First-principles data

Mn3 P2 Sr1 (space group C2/m, No. 12) was studied in r2SCAN meta-GGA, where its d_NN(Mn–P) equals 2.36 angstrom and its d_NN(Sr–P) equals 3.12 angstrom.
Ta4MoSe9S (space group R3m) was studied in r²SCAN+rVV10, where its slope of ln(magnetic moment) vs. ln(volume) equals 1.30 and its bulk modulus equals 37.0 GPa.
Within r²SCAN+rVV10, Cs3 Dy2 La1 Se6 (space group C2/m, No. 12) is found to have an average atomic basin volume of cesium from Bader analysis of 37.5 Å^3, an average atomic basin volume of lanthanum from Bader analysis of 22.2 Å^3, an average atomic basin volume of dysprosium from Bader analysis of 16.9 Å^3 and an average atomic basin volume of selenium from Bader analysis of 38.1 Å^3.
Within r2SCAN meta-GGA, Al2 B2 F2 O6 Sn1 (space group I41/amd, No. 141) is found to have a bandgap pressure coefficient α_P of -78.0 meV/GPa, a calculated bandgap volume deformation potential α_V of 5.32 eV, a calculated rate of change of the minimum vertical gap with the natural logarithm of volume of 5.10 eV and a bulk modulus of 68.2 GPa.
Mg1 Rh1 Zn1 (space group Imma, No. 74) was studied in r2SCAN meta-GGA, where its average atomic basin volume of magnesium from Bader analysis equals 6.3 Å^3, its average atomic basin volume of rhodium from Bader analysis equals 25.3 Å^3 and its average atomic basin volume of zinc from Bader analysis equals 15.2 Å^3.
Within r2SCAN meta-GGA, Mg2 Pd1 Zr1 (space group Cmcm, No. 63) is found to have a volume-normalized absorption cross section of a small nanosphere in water (400–700 nm) of 21 μm²/μm³ and a volume-normalized absorption cross section of a small nanosphere in water (700–1350 nm) of 4.3 μm²/μm³.
As measured, Al4 Ca1 O7 (C2/c) has a refractive index of 1.64 (single crystal, approximate, 0.4% Nd). As measured, Al4 Ca1 O7 (monoclinic, C2/c) has a size of the birefringence of 0.035 (single crystal, at 589 nm). Al4 Ca1 O7 (space group Pmn21, No. 31) was studied in r²SCAN shifted to the HSE06 gap, where its zero-frequency electronic refractive index equals 1.59, its ε_∞ equals 2.53, its refractive index at 589 nm equals 1.61, its double refraction at long wavelengths equals 0.013, its birefringence Δn at 589 nm equals 0.014 and its Abbe coefficient equals 57.
Within r²SCAN+rVV10, Bi1 Sb1 Te3 (space group P2/m, No. 10) is found to have an incompressibility of 30 GPa.
Within r2SCAN meta-GGA, Ra2AcOsO6 (space group Fm-3m) is found to have an E_hull of 0.0 meV atom⁻¹, a cohesive energy of the solid of 5.73 eV atom⁻¹, a mass density of 9.43 g/cm³ and a heat of formation with spin-orbit effects included of -2.570 eV atom⁻¹.
Al1 Br2 Ga1 La2 (space group P3m1, No. 156) was studied in HSE06 hybrid DFT, where its calculated band gap E_g equals 0.00 eV.
Within r2SCAN meta-GGA, Si1 Y2 Zn1 (space group P21/m, No. 11) is found to have an E_f of -0.66 eV atom⁻¹.
C2 F1 Y2 (space group C2/c, No. 15) was studied in r2SCAN meta-GGA, where its N(E_F) equals 0.24 per eV per atom.
Within r2SCAN meta-GGA, Au2 Ca1 La1 (space group Fm-3m, No. 225) is found to have a stiffness matrix element C11 of 98.4 GPa, a stiffness matrix element C12 of 51.8 GPa and a stiffness matrix element C44 of 21.6 GPa.
Al8 Ca3 Pt3 (space group C2/m, No. 12) was studied in r2SCAN meta-GGA, where its stiffness matrix element C46 equals -9.8 GPa.
Ba1 Cl1 F1 Mn1 O4 P1 (space group P21/c, No. 14) was studied in r²SCAN+U, where its energy offset ΔE to the next same-spin valence band equals 0.15 eV.
Ga1 Nb1 V2 (space group P4/mmm, No. 123) was studied in r2SCAN meta-GGA, where its real part of the dielectric constant at a wavelength of 633 nm equals 7.1 and its imaginary permittivity ε″ at 633 nm equals 30.
Within r2SCAN meta-GGA, Ca1 Y3 Zn2 (space group P4/mmm, No. 123) is found to have a mean atomic volume of 27.5 A^3/atom.
Ac1 B4 Fe3 O12 (space group R32, No. 155) was studied in r²SCAN+U, where its average partial charge on iron by Bader partitioning equals 2.02 e, its average partial charge on actinium by Bader partitioning equals 2.37 e, its average partial charge on boron by Bader partitioning equals 2.42 e and its average partial charge on oxygen by Bader partitioning equals -1.51 e.
B2 Fe2 Gd1 (space group I4/mmm, No. 139) was studied in r2SCAN meta-GGA, where its principal EFG component V_zz at the B site equals 0.84 ×10²¹ V/m², its B quadrupolar asymmetry parameter η_Q equals 0.00, its B quadrupolar coupling magnitude equals 0.821 MHz and its highest ν_NQR(B) equals 0.410 MHz.
Within r2SCAN meta-GGA, Cu3 La1 Pd2 (space group Cmmm, No. 65) is found to have a bare Drude plasma energy of 4.55 eV, an unscreened plasma energy (minimum over polarisation directions) of 3.28 eV, a lowest plasmon energy of 8.18 eV, a localized surface plasmon resonance quality factor −ε_1/ε_2 at 633 nm of 0.21, a solar absorptance at zero transmittance of 38 % and a fraction of daylight transmitted by a 10-nm-thick film of 23 %.
Within r²SCAN+rVV10, TlErSe2 (space group R-3m) is found to have a hole effective mass in the ab plane of 0.47 m0 and a m*_h,∥c of 0.15 m0.
Within r²SCAN+rVV10, Li1 Rb1 Se5 U2 (space group I4/mcm, No. 140) is found to have a net spin moment of 0.44 μB/atom.
Within r²SCAN+U, Nb3V(PO4)6 (space group P1) is found to have a number of 4d electrons per niobium atom in filled states of 2.5, a VBM-referenced center of mass of the occupied Nb 4d partial DOS of -6.55 eV, a number of 3d electrons per vanadium atom in filled states of 3.0, a VBM-referenced center of mass of the occupied V 3d partial DOS of -2.27 eV, a number of 3p electrons per phosphorus atom in filled states of 1.0 and a VBM-referenced center of mass of the occupied P 3p partial DOS of -7.06 eV.
CuP2Se (space group Pbca) was studied in r²SCAN+rVV10, where its m_e* equals 0.64 m0.